DFT results

| Formula | System | Theory | Remark | Result |
|---|---|---|---|---|
| Ir_Ti in Ti₅Si₃(0001) (Si/Ti-terminated, site depth 5.1 Å) | - | r2SCAN+rVV10 on rescaled rev-vdW-DF2 geometries | the same calculation in rev-vdW-DF2 missed its lab check on pure metals; the slab may have a lower magnetic state | Ir_Ti defect formation energy with chemical potentials from solid Ir and solid Ti 0.46 eV |
| Si₀.₅Ge₀.₅(100) passivated with OH on the Si end and H on the Ge end of every dimer, switching sides from one dimer to the next in the row | surface Si atom (bonded to Si and 2 Ge, and to C of the adsorbate; 1.5 Å below the adsorbate-free surface's top heavy atom) beside reacted AlEt3 (split into C4H11AlO (with OH from the slab, with no bond to the surface) and C2H5 (on Si)), surface coverage 0.82 nm⁻² | r2SCAN+rVV10 | one random arrangement of the alloy; other products may be lower | Si-Si bond distance 2.37 Å; minimum Si–Ge bond length 2.41 Å; Si-Ge bond length (max) 2.45 Å; bond length between surface Si and adsorbate C 1.91 Å |
| non-crystalline Ga-Zn oxide of metal composition Ga:Zn = 1:5 | O atom (bonded to 4 Zn; 2.88 Å from the defect) at an O vacancy holding two H (charge 0; as two H on metals; the missing O was bonded to 1 Ga and 3 Zn; nearest metals Ga at 1.8 Å, Zn at 2.0 Å, Zn at 2.7 Å, Zn at 2.8 Å and Zn at 3.1 Å) | HSE06 on r2SCAN geometries | such values missed their lab check; a learned potential made the glass | ¹⁷O NMR quadrupolar coupling parameter C_Q -3.01 MHz |
| CH₃–Si(111) with 100% coverage of the atop sites | F atom (bonded to C of the surface) of reacted XeF2 (split into Xe (with no bond to the surface), CH3F (with CH3 from the slab, with no bond to the surface) and F (on Si)), surface coverage 0.87 nm⁻² | r2SCAN on r2SCAN+rVV10 geometries | other products may be lower | Q_Bader of F (ground state) -0.67 e; net Bader charge of the core-ionized fluorine atom, core-hole charge included 0.07 e; change in adsorbate Bader electron population from the ground state to the core-hole state (overestimates electron transfer) 0.26 |